DFT results

We ran r²SCAN on a learned potential's paths on sulfur vacancy diffusion in hexagonal La₃FeAlS₇ [P6₃] (ion charge: -2, path: the easiest) and found that its barrier height for migration is 1.08 eV.
We ran HSE06 on V_Hf-mediated Sr_Hf diffusion in monoclinic HfO₂ (net charge -6) (remark: The guest and the vacancy have formal charges of one sign, so they may repel, and be kept together only by the definition; this method missed its lab check) and found that its diffusion barrier in the (1 0 0) plane is 3.16 eV.